Simulation summary

With r2SCAN+rVV10, we obtain for CuBe2GaTe4 in I-42m (remark: no self-trapped carrier was found) a hole self-trapping energy of 0.00 eV. Calculations on ordered Rb2Se0.5S0.5 in P4/mmm with r2SCAN+rVV10 yield a hole self-trapping energy of 0.238 eV and a depth of the self-trapped hole's level of 0.68 eV. Calculations on Cu2CdSiS4 in Pmn2_1 with r2SCAN (remark: no self-trapped carrier was found) yield a hole self-trapping energy of 0.00 eV. With r2SCAN+rVV10, we obtain for SrZnSe2 in I-42d (remark: no self-trapped carrier was found) a hole self-trapping energy of 0.00 eV. With r2SCAN, we obtain for CaMgF4 in P21/c a hole self-trapping energy of 2.067 eV and a depth of the self-trapped hole's level of 5.09 eV. Calculations on Mg2Si in Fm-3m with r2SCAN (remark: no self-trapped carrier was found) yield a hole self-trapping energy of 0.00 eV. Calculations on sphalerite (ZnS) with r2SCAN (remark: no self-trapped carrier was found) yield a hole self-trapping energy of 0.00 eV. With r2SCAN+rVV10, we obtain for CdZn4Se4S in I-4 (remark: no self-trapped carrier was found) a hole self-trapping energy of 0.00 eV. Calculations on wurtzite-derived Zn3MoN4 with r2SCAN (remark: no self-trapped carrier was found) yield a hole self-trapping energy of 0.00 eV. With r2SCAN, we obtain for SrMg2(PO4)2 in P21/c a hole self-trapping energy of 1.179 eV and a depth of the self-trapped hole's level of 2.75 eV. Calculations on ZnInAsTe in R3m with r2SCAN+rVV10 (remark: no self-trapped carrier was found) yield a hole self-trapping energy of 0.00 eV. Calculations on pyrochlore Y2Ti2O7 in Fd-3m with r2SCAN yield a hole self-trapping energy of 0.41 eV and a depth of the self-trapped hole's level of 1.44 eV. Calculations on KAlTe2 in I4/mcm with r2SCAN (remark: no self-trapped carrier was found) yield a hole self-trapping energy of 0.00 eV. Calculations on PbFCl-type SrClF with r2SCAN yield a hole self-trapping energy of 1.188 eV and a depth of the self-trapped hole's level of 2.98 eV. Calculations on C2N2 in Pbca with r2SCAN+rVV10 (remark: no self-trapped carrier was found) yield a hole self-trapping energy of 0.00 eV. Calculations on α-quartz GeO2 with r2SCAN+rVV10 yield a hole self-trapping energy of 0.79 eV and a depth of the self-trapped hole's level of 2.15 eV. With r2SCAN+rVV10, we obtain for chalcopyrite ZnGeP2 in I-42d (remark: no self-trapped carrier was found) a hole self-trapping energy of 0.00 eV. With r2SCAN, we obtain for monoclinic Cu2SiS3 (remark: no self-trapped carrier was found) a hole self-trapping energy of 0.00 eV. Calculations on zincblende MgS with r2SCAN+rVV10 yield a hole self-trapping energy of 0.20 eV and a depth of the self-trapped hole's level of 0.81 eV. Calculations on Ti3GeO8 in P2/m with r2SCAN yield a hole self-trapping energy of 0.137 eV and a depth of the self-trapped hole's level of 0.89 eV. Calculations on BaMg2O3 in Cmc21 with r2SCAN yield a hole self-trapping energy of 0.55 eV, a depth of the self-trapped hole's level of 1.48 eV and a depth of the level of a hole self-trapped on O of 1.48 eV. Calculations on CaCd2Te3 in Cc with r2SCAN+rVV10 (remark: no self-trapped carrier was found) yield a hole self-trapping energy of 0.00 eV. With r2SCAN, we obtain for Sc2GeO5 in C2/c a hole self-trapping energy of 1.057 eV and a depth of the self-trapped hole's level of 2.48 eV. Calculations on chalcopyrite MgGeAs2 with r2SCAN (remark: no self-trapped carrier was found) yield a hole self-trapping energy of 0.00 eV. Calculations on Mg2HgCdS4 in I-42m with r2SCAN+rVV10 (remark: no self-trapped carrier was found) yield a hole self-trapping energy of 0.00 eV. Calculations on AgCu2AsS4 in Pmn2_1 with r2SCAN (remark: no self-trapped carrier was found) yield a hole self-trapping energy of 0.00 eV. Calculations on SbS2 in C2/m with r2SCAN+rVV10 (remark: no self-trapped carrier was found) yield a hole self-trapping energy of 0.00 eV. Calculations on Mg2HgS3 in Cmc21 with r2SCAN yield a hole self-trapping energy of 0.20 eV and a depth of the self-trapped hole's level of 1.16 eV. With r2SCAN+rVV10, we obtain for ScInTe3 in R3m (remark: no self-trapped carrier was found) a hole self-trapping energy of 0.00 eV. Calculations on ZnGaPS in Pmn2_1 with r2SCAN (remark: no self-trapped carrier was found) yield a hole self-trapping energy of 0.00 eV. With r2SCAN, we obtain for Mg2HgZnS4 in I-42m (remark: no self-trapped carrier was found) a hole self-trapping energy of 0.00 eV. With r2SCAN, we obtain for cubic BaZrO3 a hole self-trapping energy of 0.35 eV and a depth of the self-trapped hole's level of 1.34 eV.